DFT results

[r²SCAN] Ag₅Eu (space group P6/mmm), europium-site potassium, 1 out of 6: substitutional energy = 1.11 eV
[HSE06] HgBe₃TeS₃ (space group R3m): mass density = 4.965 g/cm³, mean nearest-neighbour distance = 2.232 Å, lattice constant a = 7.547 Å, lattice constant c = 9.181 Å, mean interatomic distance between tellurium and its 4 nearest neighbouring atoms = 2.464 Å, mean interatomic distance between sulfur and its 4 nearest neighbouring atoms = 2.268 Å
[r²SCAN] NiCoSi₂(010) surface (space group Pmc2₁), film thickness 11.5 Å: DOS within ~0.2 eV of E_F = 0.428 states/eV per atom
[r²SCAN] Ta4InC3 (space group P63/mmc), Ge substituting for C (site 1 of 2), 16.7% Ge: lattice constant a = 3.166 Å, lattice constant c = 26.14 Å, average distance from the dopant site to its 6 nearest neighbors = 2.782 Å, atomic volume change ΔΩ/Ω_0 = 6.129 %
[HSE06] ZnCo₃(10-10) surface (space group R-3m), film thickness 5.1 Å (remark: doubtful: it includes the strain energy of another functional's geometry): surface energy = 1.76 J m-2
[HSE06+D3(BJ)] gray As, free-standing 2D crystal, 2-layer-thick film: calculated minimum direct energy gap = 2.265 eV; vs experiment: bulk As (black arsenic, Cmce): band gap = 0.3 eV (direct, bulk)
[HSE06] AgY₃Ca₃S₈ (space group R-3m): lattice constant a = 7.881 Å, lattice constant c = 19.49 Å
[r²SCAN+SOC] Co₁₂W₂TaTi (space group Amm2), tungsten-site zirconium (site 1 of 2), 1 out of 4 (remark: doubtful: it includes the strain energy of another functional's geometry): substitutional energy = -0.41 eV
[vdW-DF2] WMoC (space group P-3m1), neutral C vacancy, 24-atom cell: DOS within ~0.4 eV of E_F = 0.546 states/eV per atom
[PBEsol] SrHN (space group Pnma): lattice constant a = 7.462 Å, lattice constant b = 3.897 Å, lattice constant c = 5.577 Å, mass density = 4.204 g/cm³, mean nearest-neighbour distance = 1.533 Å, closest atom–atom distance = 1.042 Å
[HSE06] SnZnCu₂S₃Se (space group P1), sulfur-site arsenic (site 2 of 3), 1 out of 12 (remark: doubtful: a missing or small moment may come from starting with too little spin, or none): calculated energy gap between occupied and unoccupied states = 0.000 eV
[r²SCAN] Y₅LaP₂As₄ (space group C2/m): mass density = 5.248 g/cm³, mean nearest-neighbour distance = 2.891 Å, lattice constant a = 7.154 Å, lattice constant b = 12.39 Å, lattice constant c = 7.154 Å, angle between the a and c axes of the conventional cell = 109.5 degrees
[LDA] Al₃Ni₂CoZr₃(10-10) surface (space group P-62m), film thickness 5.9 Å (remark: doubtful: it includes the strain energy of another functional's geometry): surface energy = 2.35 J m-2
[DD-RSH-CAM] paraelectric Al₂BaO₄: calculated maximum gap around the Fermi energy = 7.822 eV, calculated energy gap between occupied and unoccupied states = 7.822 eV; vs experiment: Al2BaO4 (P63): band gap = 5.8 eV (approximate)
[PBEsol] Al₂Ta₃Zr₃C₄ (space group P3m1), neutral vacancy on the zirconium sublattice (site 1 of 3), relative to the pure elements, supercell of 36 atoms: ΔE_f = 5.22 eV
[LDA] HfPdCu (space group I4mm): DOS within ~0.2 eV of E_F = 0.405 states/eV per atom, average Fermi velocity = 4.924 10⁵ m/s